compound & symmetry & theory & remark & (ħω_p,xx)² along a [eV²] & (ħω_p,yy)² along b [eV²] & squared Drude plasma frequency in energy units, zz [eV²] \\
\hline
monoclinic Ni$_3$Sn$_4$ & C2/m & GGA-PBEsol & not checked against measurements & 18.6 & 33.4 & 20.8 \\